DFT results

Within r2SCAN with HSE06 band edges, the point defect Nb_W in Tb3WO9B [P6_3] (remark: further charges may be stable) is found to have a luminescence band width at room temperature for capture of an electron by the defect with charge 0 of 0.69 eV.